baddeleyite-type HfO₂, complex of a C atom occupying an O lattice site and an interstitial F atom by HSE06 (remark: C_O–F_i(+1) can rearrange into a lower defect; C_O–F_i can rearrange into a lower defect; F_i can rearrange into a lower defect) -> E_bind (> 0 is attractive) for (C_O-Fᵢ)⁺ formed from C_O²⁺ + Fᵢ⁻ 2.25 eV